RuAl2 (I4/mmm), (1 1 0) facet, 13.4 Å thick by PBE → WF 4.39 eV
TiN, (1 1 0) facet, 6.0 Å thick by PBE → WF 3.28 eV [lab value: TiN (Fm-3m): work function 4.7 eV]